HSE06 on r²SCAN+rVV10 geometries run on 3R-stacked bilayer MoS₂ (AbA BcB), sites lettered from the bottom, anions in capitals, in an applied vertical field D/ε0, positive upward, atoms held fixed (remark: not checked against measurements) finished: calculated bandgap at an external field of -2 V/nm = 1.637 eV, calculated bandgap at an external field of 0 V/nm = 1.715 eV, calculated bandgap at an external field of 2 V/nm = 1.577 eV
DFT-LDA run on a 3-layer stack of InSe in AbbA CaaC AbbA stacking, sites lettered from the bottom, anions in capitals, in an applied vertical field D/ε0, positive upward, atoms held fixed (remark: not checked against measurements) finished: calculated bandgap at an external field of -2 V/nm = 0.768 eV, calculated bandgap at an external field of -1 V/nm = 0.802 eV, calculated bandgap at an external field of -0.4 V/nm = 0.813 eV, calculated bandgap at an external field of 0 V/nm = 0.815 eV, calculated bandgap at an external field of 0.4 V/nm = 0.813 eV, calculated bandgap at an external field of 1 V/nm = 0.802 eV